Computed values

monoclinic yttrium bismuth oxide Y3BiO3 (0 0 1) (C2/m), outermost layer Y, subsurface O by DFT-r2SCAN => surface energy 1.02 J/m2
tetragonal Cu2CoSiS4 (0 0 1) (I-42m), outermost layer half a plane of Cu, subsurface 2 S by DFT-r2SCAN => surface energy 0.54 J/m2
orthorhombic hafnium zirconium nitride HfZr2N (0 1 0) (Cmc21), outermost layer Zr, subsurface Hf by DFT-r2SCAN => surface energy 1.81 J/m2
orthorhombic rhodium palladium phosphide RhPdP (1 0 0) (Pnma), outermost layer Pd, subsurface Rh by DFT-r2SCAN => surface energy 1.51 J/m2
Er2Pd2In (P4/mbm), (100) surface, ending in half a plane of In over Pd by DFT-r2SCAN => surface energy 1.36 J/m2
trigonal intermetallic BaScPd2Ga2 (10-10) (P-3m1), outermost layer PdGa, subsurface BaSc by DFT-r2SCAN => surface energy 1.18 J/m2
monoclinic tantalum oxide Ta12O29 (0 0 1) (C2/m), outermost layer 2 O, subsurface O, 2 O and 3 Ta by DFT-r2SCAN => surface energy 0.70 J/m2
orthorhombic Cs2Zn(N3)4 (1 0 0) (Pca21), outermost layer Cs, subsurface 3 N by DFT-r2SCAN => surface energy 0.19 J/m2